optB88-vdW//rev-vdW-DF2 gives the reaction chd* → cyclo[CH2CHCHCHCHCH]* + H* on Ru(0001) precovered with 1.3 dmpd per nm² (1.59 nm² cell, chd: 1,3-cyclohexadiene, dmpd: 2,4-dimethylpentadienyl) (remark: the same calculation in rev-vdW-DF2 missed its lab check on clean surfaces' barriers) an Ea from the adsorbed reactant of 0.20 eV.
PBEsol on r2SCAN geometries predicts that amorphous Cu50Zr50 with one Cu atom replaced by Y (mean value over the sites sampled) (remark: not checked against measurements; a learned potential made the glass; some hops differ from the host atom's; only 1 site gave a value; sites were chosen for an easy hop of the host's atom) has an attractive interaction energy with a neighbouring Cu vacancy (negative if repulsive) of -0.13 eV.
transition-state theory with Eckart tunneling on r2SCAN-D4//ωB97X-D3(BJ) predicts that the gas-phase formation of MoH2(O)2 and SiH3Br from MoH(O)2Br and SiH4 via ligand exchange (remark: not checked against measurements) has a log10 k_HPL at 100 °C (k in cm³/molecule/s) of -25.1, a log10 k_HPL at 200 °C (k in cm³/molecule/s) of -22.6, a log10 k_HPL at 300 °C (k in cm³/molecule/s) of -21.0 and a log10 k_HPL at 400 °C (k in cm³/molecule/s) of -19.8.
collision-limit rate theory on r2SCAN-D4//ωB97X-D3(BJ) predicts that the homogeneous gas reaction SiH3N(CH3)2 + Br → SiH3N(CH2)(CH3) + HBr (abstraction by Br) (remark: no saddle was found, and the real rate may be far lower) has a common logarithm of an upper bound on the second-order rate coefficient in cm³ molecule⁻¹ s⁻¹ at 100 °C in the infinite-pressure limit of -9.5, a common logarithm of an upper bound on the second-order rate coefficient in cm³ molecule⁻¹ s⁻¹ at 200 °C in the infinite-pressure limit of -9.4, a common logarithm of an upper bound on the second-order rate coefficient in cm³ molecule⁻¹ s⁻¹ at 300 °C in the infinite-pressure limit of -9.4 and a common logarithm of an upper bound on the second-order rate coefficient in cm³ molecule⁻¹ s⁻¹ at 400 °C in the infinite-pressure limit of -9.3.
r²SCAN predicts that an O atom (bonded to 1 In and 2 Ga; 3.56 Å from the defect) at interstitial H (charge -1; as a hydroxyl; nearest metals Ga at 2.3 Å, Ga at 2.4 Å, In at 2.5 Å, Ga at 2.6 Å and In at 2.9 Å) in a-In–Ga–Zn–O with cation ratio In:Ga:Zn = 1:2:1 (remark: such values missed their lab check; a learned potential made the glass; metals trap two of the electrons, and in HSE06 such forms are almost never as stable as charge +1; includes a lasting rearrangement of the glass) has a ¹⁷O QCC (C_Q) of 5.91 MHz and a quadrupolar asymmetry parameter ηQ of 0.13.
r²SCAN predicts that a P-on-Al substitution in wurtzite AlN (overall spin moment 0 μB when the defect charge is 0, 1 μB when it is -1) (remark: one charge is never the lowest (negative U); from an extrapolated curve; such values missed their lab check) has a lattice relaxation energy in charge state -1, starting from the relaxed structure of charge state 0 of 1.64 eV and a Huang–Rhys factor on the q = -1 potential energy surface, starting from the q = 0 structure of 40.
r²SCAN gives P-4m2 GaAlAs2 with 6.8×10²⁰ Zn atoms/cm³ occupying 6.25% of the Al positions (ordered alloy supercell, periodic charge-neutral doping, pristine r2SCAN lattice constants, SOC not included) (remark: not checked against measurements) a depth of EF below the valence-band edge for rigid undoped-host bands with the same hole count of 0.186 eV and a density of states at EF with the host bands unperturbed and EF shifted to give the same hole concentration of 5.9e+21 per eV per cm³.
HSE predicts that interstitial P in MgZnO2 [Pmc21] (an ordered alloy) (remark: a lower state may be missing; a charge may not be stable; the host's gap may be too narrow; this method missed its lab check) has a (0/1−) defect level above the top of the valence band of 3.80 eV and a (0/1−) defect level below the bottom of the conduction band of 0.07 eV.